First-principles data

Within r2SCAN meta-GGA, cubic Zr₈BN₇ in Fm3̄m is found to have an E_f of -1.80 eV/atom. Within HSE06+D3, monoclinic ordered CuTe₀.₅Se₁.₅ in P2₁ is found to have a net spin moment of 0.00 Bohr magnetons per atom. Ti3Al7 in I41/amd was studied in r2SCAN meta-GGA, where its E_f equals -0.44 eV/atom. Within OFR2, rhombohedral Zr₄C₃N in R3̄m is found to have a mean atomic volume of 12.7 Å^3/atom. β-gallium selenide in P6₃/mmc was studied in r2SCAN+rVV10, where its surface selenium vacancy formation energy equals 3.24 eV. Within r2SCAN meta-GGA, tetragonal Fe₆AlSi in P4/mmm is found to have a maximum atomic magnetic moment μ_max of 2.71 μB, a net magnetization of 1.79 T, an unsigned degree of spin polarisation at EF of 41 % and an energy advantage of parallel spin alignment over the best alternative arrangement of 113 meV per magnetic atom. As measured, Fe3Al0.5Si0.5 (alloy) has a saturation moment per atom of 1.38 μB (10 K, spontaneous magnetisation, vibrating sample magnetometer). Within r2SCAN meta-GGA, the monoclinic aluminum niobate (001) surface (remark: with the H2O split) is found to have a H₂O adsorption energy at a metal or metalloid cation site of -1.15 eV and a cation-site adsorption energy of H₂O relative to that of NH₃ of -0.12 eV. TiGaSi in Cmcm was studied in DFT-LDA, where its G equals 97 GPa and its Young's modulus equals 234 GPa. orthorhombic AgIn₃Sb₂Te₂ in Cmm2 was studied in r2SCAN+rVV10, where its E_f equals -0.23 eV/atom. Within r2SCAN meta-GGA, cubic Sc₇NbN₈ in Fm3̄m is found to have a G of 178 GPa and a Young's modulus of 425 GPa. Within the study of adsorption in HSE06+D4 (starting from r2SCAN's structures), the trigonal Cu₄ZnAl₅ (112̄0) surface in P3̄m1 is found to have a Cl* adsorption energy ΔE_ads (hybrid DFT, HSE06+D4) of -1.548 eV. Within r2SCAN+rVV10, orthorhombic Sc₅Hf₅Ge₆ in Amm2 is found to have a density of 8.31 g/cm3, a formation energy with respect to competing phases of 33 meV/atom, an E_coh of 5.75 eV/atom and a total DOS at the Fermi energy of 0.70 per eV per atom. Within r2SCAN, for its lowest face, CrB-type HfAl in Cmcm is found to have a surface energy of 1.87 J/m² and a work function of 4.27 eV. Within r2SCAN meta-GGA, the (10-10) surface of CaCu2Zn3 in P6/mmm (remark: on the CaZn side of (10−10), O next to Ca, H to Ca and Zn) is found to have a r2SCAN activation energy for dissociation of adsorbed H₂O of 0.22 eV. Interstitial H in SiO2 in I-42d was studied in r2SCAN meta-GGA (remark: in a cell of 18 atoms), where its binding energy of an extra hydrogen atom to the host lattice equals -2.34 eV and its V(host + one H atom) − V(host) equals 7.0 Å³. Within r2SCAN meta-GGA, the rhombohedral Hf₂Mn₃Ni (101̄4) surface in R3̄m is found to have a surface energy γ of 2.24 J/m².